RPBE run on Cl_Sc at the Σ5 (310)[001] STGB in L1₂ Al₃Sc, solute coverage of one atom per 1.06 nm² (remark: not checked against measurements) finished: solute binding energy at the most stable site relative to a substitutional site in bulk Al₃Sc, negative if bound = -1.52 eV